At the DFT (LDA) level, the neutral selenium vacancy (site 1 of 4) in MoSSe (space group P3m1) (periodic cell with 36 atoms) shows a calculated E_gap (HOMO-LUMO) of 0.155 eV.